DFT results

When the reaction Ru(CH2CHCHCH2)(PhEt)* → Ru(cyclo[C(CH2CH2)CHCHCHCHCH])(CH2CHCHCH2)* + H* on Ru(10-15) precovered with 5.9 NH per nm² (1.69 nm² cell, PhEt: ethylbenzene) is calculated with r²SCAN+rVV10//rev-vdW-DF2 (remark: the same calculation in rev-vdW-DF2 missed its lab check on clean surfaces' barriers; the barrier may be far too high, as the path may not begin at the reactant's lowest pose; the layer rearranges into a higher form than its reference, and a lower one may exist; the search may have missed a lower arrangement of the layer; it binds differently on the clean surface), the energy of the transition state less that on the clean surface, both relative to the gas is 2.06 eV.
When the decomposition of (CH3)2NNH2* to CH3N(CH2)NH2* + H* over Ir(111) in the presence of coadsorbed cyclopentadienyl (Cp) at 1.9 nm⁻² (slab cell with a surface area of 1.61 nm²) is calculated with r²SCAN+rVV10//rev-vdW-DF2 (remark: the same calculation in rev-vdW-DF2 missed its lab check on clean surfaces' barriers; the layer has a lower arrangement that the search missed; the clean surface's cell may differ in width), the energy of the transition state less that on the clean surface, both relative to the gas is 0.57 eV.
We ran optB88-vdW//rev-vdW-DF2 on MoO2Br2* → MoO2Br* + Br* on Mo(321) precovered with 10.8 O/nm² (slab cell with a surface area of 1.11 nm²) (remark: the same calculation in rev-vdW-DF2 missed its lab check on clean surfaces' barriers; the layer rearranges into a higher form than its reference, and a lower one may exist; the clean surface's value is doubtful) and found that its energy of the transition state less that on the clean surface, both relative to the gas is 3.36 eV.